Simulation summary

indium gallium zinc oxide (space group P2/m), Fe_Ga center, Ga and Zn ordered in rows, charge +1, spin 2, about Cs symmetry, nucleus: O with 1 Fe at 1.81 Å and 3 In at 2.33 to 2.34 Å, 1.81 Å from the atom with the most spin by DFT-HSE06 → isotropic ¹⁷O hyperfine coupling a -4.91 MHz, axial ¹⁷O hyperfine coupling b (A∥ = a + 2b) 6.15 MHz, quadrupole coupling eQVzz/h of ¹⁷O -6.12 MHz, field-gradient asymmetry η 0.04, net spin on the atom (in its Voronoi cell) -0.006 electrons, net s spin on the atom (in its PAW sphere) 0.002 electrons
a-SiO2 (4.1 OH/nm²), reaction [C4H10O2Si]H* + HfCp(NMe2)3 → [C4H10O2Si]Hf(C5H5)(NMe2)2* + HNMe2 (HfCp(NMe2)3 = (cyclopentadienyl)tris(dimethylamido)hafnium) at a full inhibitor layer of butyltrihydroxysilane (bound by Si(nBu)(OH)3 + H* → SiC4H11O2* + H2O; 2.8 per nm²), less one molecule per cell,, supercell area of 1.45 nm² by r2SCAN+rVV10 (remark: not checked against measurements; one patch of a glass that a learned potential made; the slab has a lower form) → transition-state energy (relative to the separated reactants) -1.00 eV, reaction energy (from the separated reactants to the adsorbed products) -2.01 eV, reaction energy (from the separated reactants to the separated products) -1.39 eV
CN on CH-precovered Ru(0001) (7.9 CH/nm²), A = 1.02 nm² by optB88-vdW//rev-vdW-DF2 (remark: the same calculation in rev-vdW-DF2 missed its lab check on clean surfaces; the layer has a lower arrangement that the search missed) → formation energy (against CH4(g), NH3(g) and H2(g)) 1.90 eV, change in adsorption energy from the clean surface (positive if weaker) 0.23 eV
a-HfO2 (6.7 OH/nm²), reaction O-H* + Hf(NMe2)4 → O-Hf(NMe2)3* + HNMe2 (Hf(NMe2)4 = tetrakis(dimethylamido)hafnium) at a full inhibitor layer of trimethoxy(phenyl)silane (bound by SiPh(OMe)3 + H* → SiC8H11O2* + CH4O; 2.5 per nm²), supercell area of 1.19 nm² by r2SCAN+rVV10 (remark: not checked against measurements; from a constrained structure, not a true saddle; one patch of a glass that a learned potential made) → transition-state energy (relative to the separated reactants) 3.56 eV, activation barrier (from the adsorbed state) 4.42 eV, shift of the transition-state energy by the inhibitor (inhibited less uninhibited surface, each at its best site) 5.61 eV